Calculated properties

At the r²SCAN level, an O vacancy with 2 N in place of 2 O beside it near the interface of amorphous HfO2 on amorphous InGaZn4O7 (0.2 Å into the amorphous HfO2 from interface 1) (remark: one site in one model; shallow levels aren't counted; involves a charge at which two N have bonded as N2 or its anion; the defect moves or rebonds away from this site; its depth differs with its charge) shows a Fermi-level-independent charge state in the band gap of amorphous InGaZn4O7 of 6 e.
According to HISS, a regular O atom (as a self-trapping site) near the interface of amorphous Al2O3 on amorphous InGaZn4O7 (2.5 Å into the amorphous InGaZn4O7 from interface 2, at a site bonded to 3 In) (remark: one site in one model; shallow levels aren't counted) has a Fermi-level-independent charge state in the band gap of amorphous InGaZn4O7 of 0.00 e.